Calculated properties

ωB97M-V/SMD//B3LYP-D4 run on third intermediate in the aqueous cleavage of the Si-N bond of SiF3-NHSi(OH)3 (a cluster model of silicon nitride) by water, 3 further explicit waters, in pure water, associative path; at this point: adduct finished: Wiberg index of the scissile Si–N bond to the leaving group = 0.42, partial charge on the central Si from IAO population analysis = 2.02 e, IAO charge q(N) of the leaving atom = -0.98 e, Wiberg bond order (WBO) of the new silicon–oxygen bond = 0.74
ωB97M-V/SMD//B3LYP-D4 run on first transition state in the aqueous cleavage of the Si-N bond of Si(SiH3)2(NH2)-NHSiH3 (a cluster model of silicon-rich nitride) by water, 3 further explicit waters, in pure water, associative path; at this point: Si-O forms and H transfer finished: Wiberg index of the scissile Si–N bond to the leaving group = 0.84, partial charge on the central Si from IAO population analysis = 0.86 e, IAO charge q(N) of the leaving atom = -1.17 e, Wiberg index of the developing Si···O bond = 0.07
ωB97M-V/SMD//B3LYP-D4 run on first transition structure in the reaction where the HF2⁻ anion cleaves the Si–N bond of Si(NH2)2(OH)–NHSiH3 (a molecular model of silicon nitride) in water, 6 further explicit waters, etchant at 1 mol/L, associative path; at this point: Si-F forms finished: Wiberg index of the scissile Si–N bond to the leaving group = 0.81, partial charge on the central Si from IAO population analysis = 1.80 e, IAO charge q(N) of the leaving atom = -1.18 e, Wiberg index of the developing Si···F bond = 0.16
ωB97M-V/SMD//B3LYP-D4 run on transition state 1 of Si-N bond cleavage in Si(NHSiH3)2(NH2)-NH2, modelling silicon nitride, by HF with H3PO4 in water, 3 further explicit waters, etchant at 1 mol/L, its parts already together, associative path; at this point: Si-F forms finished: Wiberg index of the scissile Si–N bond to the leaving group = 0.61, partial charge on the central Si from IAO population analysis = 1.80 e, IAO charge q(N) of the leaving atom = -0.80 e, Wiberg index of the developing Si···F bond = 0.07
ωB97M-V/SMD//B3LYP-D4 run on second transition state in the aqueous cleavage of the Si-N bond of Si(CH2SiH3)(OH)2-NHSiH3 (a cluster model of SiCN) by HO2⁻ (keeping its O-O bond), 3 further explicit waters, etchant at 1 mol/L, associative path; at this point: H transfer finished: Wiberg index of the scissile Si–N bond to the leaving group = 0.47, partial charge on the central Si from IAO population analysis = 1.72 e, IAO charge q(N) of the leaving atom = -1.06 e
ωB97M-V/SMD//B3LYP-D4 run on first intermediate in the aqueous cleavage of the Si-N bond of SiCl(OH)2-NHSiH3 (a cluster model of nitride with leftover Cl) by F⁻, 3 further explicit waters, etchant at 1 mol/L, associative path; at this point: adduct finished: Wiberg index of the scissile Si–N bond to the leaving group = 0.79, partial charge on the central Si from IAO population analysis = 1.79 e, IAO charge q(N) of the leaving atom = -1.19 e, Wiberg bond order (WBO) of the new silicon–fluorine bond = 0.48
ωB97M-V/SMD//B3LYP-D4 run on intermediate in the aqueous cleavage of the Si-N bond of Si(NHSiH3)2(OH)-NHSiH3 (a cluster model of silicon nitride) by water (helped by acetic acid), 3 further explicit waters, etchant at 1 mol/L, associative path; at this point: adduct finished: Wiberg index of the scissile Si–N bond to the leaving group = 0.39, partial charge on the central Si from IAO population analysis = 1.75 e, IAO charge q(N) of the leaving atom = -0.94 e
ωB97M-V/SMD//B3LYP-D4 run on second intermediate formed when F⁻ cleaves the Si–N bond of the silicon nitride cluster model Si(NH2)2(OH)–NHSiH3 in water, 1 further explicit water, etchant at 1 mol/L, associative path; at this point: adduct finished: Wiberg index of the scissile Si–N bond to the leaving group = 0.34, partial charge on the central Si from IAO population analysis = 1.80 e, IAO charge q(N) of the leaving atom = -0.98 e, Wiberg bond order (WBO) of the new silicon–fluorine bond = 0.49
ωB97M-V/SMD//B3LYP-D4 run on second intermediate in the aqueous cleavage of the Si-N bond of Si(NHSiH3)2(NH2)-NH2 (a cluster model of silicon nitride) by HO2⁻ (keeping its O-O bond), 3 further explicit waters, etchant at 1 mol/L, associative path; at this point: adduct finished: Wiberg index of the scissile Si–N bond to the leaving group = 0.75, partial charge on the central Si from IAO population analysis = 1.71 e, IAO charge q(N) of the leaving atom = -1.01 e, Wiberg bond order (WBO) of the new silicon–oxygen bond = 0.55
ωB97M-V/SMD//B3LYP-D4 run on initial intermediate of aqueous F⁻ cleavage of the Si-N bond in SiF3-NHSiH3, a cluster model for silicon nitride, 4 further explicit waters, etchant at 1 mol/L, associative path; at this point: adduct finished: Wiberg index of the scissile Si–N bond to the leaving group = 0.78, partial charge on the central Si from IAO population analysis = 1.99 e, IAO charge q(N) of the leaving atom = -1.20 e
ωB97M-V/SMD//B3LYP-D4 run on the first intermediate in the aqueous cleavage of the Si-N bond of Si(OH)2F-NHSiH3 (a cluster model of silicon nitride) by HO2⁻ (keeping its O-O bond), 3 further explicit waters, etchant at 1 mol/L, associative path; at this point: adduct finished: Wiberg index of the scissile Si–N bond to the leaving group = 0.73, partial charge on the central Si from IAO population analysis = 1.85 e, IAO charge q(N) of the leaving atom = -1.19 e
ωB97M-V/SMD//B3LYP-D4 run on second saddle point on the pathway for aqueous-phase Si–N cleavage by H3PO4 in a Si(NH2)3–NH2 cluster representing silicon nitride, no further explicit waters, etchant at 1 mol/L, associative path; at this point: Si-N breaks finished: Wiberg index of the scissile Si–N bond to the leaving group = 0.05, partial charge on the central Si from IAO population analysis = 1.83 e, IAO charge q(N) of the leaving atom = -0.88 e
ωB97M-V/SMD//B3LYP-D4 run on sixth transition state in the aqueous cleavage of the Si-N bond of SiF3-N(SiH3)2 (a cluster model of silicon nitride) by H2O2 (keeping its O-O bond), 3 further explicit waters, etchant at 1 mol/L, associative path; at this point: Si-N breaks and H transfer finished: Wiberg index of the scissile Si–N bond to the leaving group = 0.12, partial charge on the central Si from IAO population analysis = 1.97 e, IAO charge q(N) of the leaving atom = -1.15 e
ωB97M-V/SMD//B3LYP-D4 run on second transition state of HF2⁻-induced Si-N bond cleavage, with NH4⁺ present, in the SiCN cluster model Si(CH3)(OH)2-NHSiH3 in aqueous solution, 3 further explicit waters, etchant at 1 mol/L, its parts already together, associative path; at this point: H transfer finished: Wiberg index of the scissile Si–N bond to the leaving group = 0.62, partial charge on the central Si from IAO population analysis = 1.77 e, IAO charge q(N) of the leaving atom = -1.08 e
ωB97M-V/SMD//B3LYP-D4 run on second intermediate in the aqueous cleavage of the Si-N bond of Si(NH2)(OH)2-N(SiH3)2 (a cluster model of silicon nitride) by F⁻ with NH4⁺, 3 further explicit waters, etchant at 1 mol/L, its parts already together, associative path; at this point: adduct finished: Wiberg index of the scissile Si–N bond to the leaving group = 0.56, partial charge on the central Si from IAO population analysis = 1.80 e, IAO charge q(N) of the leaving atom = -1.32 e, Wiberg bond order (WBO) of the new silicon–fluorine bond = 0.46
ωB97M-V/SMD//B3LYP-D4 run on second transition state in the aqueous cleavage of the Si-N bond of SiCl(OH)2-NHSiH3 (a cluster model of nitride with leftover Cl) by HF2⁻, 3 further explicit waters, etchant at 1 mol/L, associative path; at this point: Si-N breaks finished: Wiberg index of the scissile Si–N bond to the leaving group = 0.22, partial charge on the central Si from IAO population analysis = 1.79 e, IAO charge q(N) of the leaving atom = -0.97 e
ωB97M-V/SMD//B3LYP-D4 run on third intermediate in the aqueous cleavage of the Si-N bond of Si(NH2)2(OH)-N(SiH3)2 (a cluster model of silicon nitride) by HF with H3PO4, 3 further explicit waters, etchant at 1 mol/L, its parts already together, associative path; at this point: adduct finished: Wiberg index of the scissile Si–N bond to the leaving group = 0.62, partial charge on the central Si from IAO population analysis = 1.78 e, IAO charge q(N) of the leaving atom = -1.32 e, Wiberg bond order (WBO) of the new silicon–fluorine bond = 0.48
ωB97M-V/SMD//B3LYP-D4 run on INT3 of HF2⁻ attack on the Si-N bond of the Si₃N₄ cluster model SiF3-N(SiH3)2 in aqueous solution, 6 further explicit waters, etchant at 1 mol/L, associative path; at this point: adduct finished: Wiberg index of the scissile Si–N bond to the leaving group = 0.42, partial charge on the central Si from IAO population analysis = 1.97 e, IAO charge q(N) of the leaving atom = -1.10 e
ωB97M-V/SMD//B3LYP-D4 run on first intermediate in the aqueous cleavage of the Si-N bond of Si(OSiH3)2(NH2)-NHSiH3 (a cluster model of silicon oxynitride) by water (helped by NH3), 3 further explicit waters, etchant at 1 mol/L, associative path; at this point: adduct finished: Wiberg index of the scissile Si–N bond to the leaving group = 0.74, partial charge on the central Si from IAO population analysis = 1.76 e, IAO charge q(N) of the leaving atom = -1.17 e
ωB97M-V/SMD//B3LYP-D4 run on intermediate 1 for H3O⁺-assisted hydrolytic cleavage of the Si-N bond of SiF3-NHSiF3 (Si₃N₄ model cluster) in aqueous solution, 3 further explicit waters, etchant at 1 mol/L, associative path; at this point: adduct finished: Wiberg index of the scissile Si–N bond to the leaving group = 0.74, partial charge on the central Si from IAO population analysis = 2.01 e, IAO charge q(N) of the leaving atom = -1.23 e, Wiberg bond order (WBO) of the new silicon–oxygen bond = 0.41
ωB97M-V/SMD//B3LYP-D4 run on TS2 of aqueous Si-N scission by HF2⁻ (silicon nitride modeled as the cluster SiF3-NHSiH3), 4 further explicit waters, etchant at 1 mol/L, associative path; at this point: H transfer finished: Wiberg index of the scissile Si–N bond to the leaving group = 0.62, partial charge on the central Si from IAO population analysis = 2.04 e, IAO charge q(N) of the leaving atom = -1.06 e
ωB97M-V/SMD//B3LYP-D4 run on third transition state in the aqueous cleavage of the Si-N bond of Si(NH2)(OH)2-NHSiH3 (a cluster model of silicon nitride) by OH⁻ with N(CH3)4⁺, 3 further explicit waters, etchant at 1 mol/L, its parts already together, associative path; at this point: Si-N breaks and 2 H transfers finished: Wiberg index of the scissile Si–N bond to the leaving group = 0.47, partial charge on the central Si from IAO population analysis = 1.78 e, IAO charge q(N) of the leaving atom = -1.05 e
ωB97M-V/SMD//B3LYP-D4 run on the first transition state in the aqueous cleavage of the Si-N bond of Si(OSiH3)2(NH2)-NHSiH3 (a cluster model of silicon oxynitride) by HO2⁻ (keeping its O-O bond), 3 further explicit waters, etchant at 1 mol/L, associative path; at this point: Si-O forms (remark: the vibrations don't confirm a saddle) finished: Wiberg index of the scissile Si–N bond to the leaving group = 0.78, partial charge on the central Si from IAO population analysis = 1.82 e, IAO charge q(N) of the leaving atom = -1.19 e, Wiberg index of the developing Si···O bond = 0.08
ωB97M-V/SMD//B3LYP-D4 run on sixth intermediate in the aqueous cleavage of the Si-N bond of SiF2-NH in the ring SiF2NH(SiH2NH)2 (a cluster model of silicon nitride) by water (helped by H3PO4), 3 further explicit waters, etchant at 1 mol/L, associative path; at this point: adduct finished: Wiberg index of the scissile Si–N bond to the leaving group = 0.77, partial charge on the central Si from IAO population analysis = 1.91 e, IAO charge q(N) of the leaving atom = -1.20 e, Wiberg bond order (WBO) of the new silicon–oxygen bond = 0.71
ωB97M-V/SMD//B3LYP-D4 run on the first transition state in the aqueous cleavage of the Si-N bond of SiF3-NHSiH3 (a cluster model of silicon nitride) by HF, 6 further explicit waters, etchant at 1 mol/L, associative path; at this point: Si-F forms and H transfer finished: Wiberg index of the scissile Si–N bond to the leaving group = 0.84, partial charge on the central Si from IAO population analysis = 2.06 e, IAO charge q(N) of the leaving atom = -1.22 e, Wiberg index of the developing Si···F bond = 0.04
ωB97M-V/SMD//B3LYP-D4 run on fourth transition state in the aqueous cleavage of the Si-N bond of Si(OSiH3)(NH2)2-NHSiH3 (a cluster model of silicon oxynitride) by H3PO4 with H3O⁺, 3 further explicit waters, etchant at 1 mol/L, its parts already together, associative path; at this point: Si-O breaks finished: Wiberg index of the scissile Si–N bond to the leaving group = 0.76, partial charge on the central Si from IAO population analysis = 1.80 e, IAO charge q(N) of the leaving atom = -1.20 e
ωB97M-V/SMD//B3LYP-D4 run on the third transition state in the aqueous cleavage of the Si-N bond of Si(NH2)2(OH)-N(SiH3)2 (a cluster model of silicon nitride) by H3PO4 with H3O⁺, 3 further explicit waters, etchant at 1 mol/L, its parts already together, associative path; at this point: Si-O forms and H transfer finished: Wiberg index of the scissile Si–N bond to the leaving group = 0.63, partial charge on the central Si from IAO population analysis = 1.74 e, IAO charge q(N) of the leaving atom = -1.32 e, Wiberg index of the developing Si···O bond = 0.40
ωB97M-V/SMD//B3LYP-D4 run on intermediate in the aqueous cleavage of the Si-N bond of Si(OPO(OH)2)(OH)2-NHSiH3 (a cluster model of nitride in phosphoric acid) by HF2⁻ with NH4⁺, 3 further explicit waters, etchant at 1 mol/L, its parts already together, associative path; at this point: adduct finished: Wiberg index of the scissile Si–N bond to the leaving group = 0.42, partial charge on the central Si from IAO population analysis = 1.90 e, IAO charge q(N) of the leaving atom = -0.94 e, Wiberg bond order (WBO) of the new silicon–fluorine bond = 0.49
ωB97M-V/SMD//B3LYP-D4 run on first transition state in the aqueous cleavage of the Si-N bond of Si(OSiH3)3-NHSiH3 (a cluster model of silicon oxynitride) by HF2⁻ with NH4⁺, 3 further explicit waters, etchant at 1 mol/L, its parts already together, associative path; at this point: Si-F forms and H transfer finished: Wiberg index of the scissile Si–N bond to the leaving group = 0.80, partial charge on the central Si from IAO population analysis = 1.84 e, IAO charge q(N) of the leaving atom = -1.17 e, Wiberg index of the developing Si···F bond = 0.16
ωB97M-V/SMD//B3LYP-D4 run on the second transition state in the aqueous cleavage of the Si-N bond of Si(OSiH3)3-NHSiH3 (a cluster model of silicon oxynitride) by HO2⁻ (keeping its O-O bond), 3 further explicit waters, etchant at 1 mol/L, associative path; at this point: H transfer finished: Wiberg index of the scissile Si–N bond to the leaving group = 0.53, partial charge on the central Si from IAO population analysis = 1.80 e, IAO charge q(N) of the leaving atom = -1.07 e